Task: estimate the DFT-r2SCAN result for the point defect As_S in Be3ZnS2Se2 (Cmm2, no. 35) (1 in 8).
Answer: calculated widest gap near the Fermi level 1.934 eV and calculated gap between filled and empty levels 0.297 eV